Formula & Theory & Remark & Reaction energy for separately adsorbed reactants and products [eV] \\
\hline
the reaction Ru(C2H5)* + H* → Ru* + C2H6* on Ru(10-11) & optB88-vdW//rev-vdW-DF2 & this method puts whole depositions too far uphill & 0.48 \\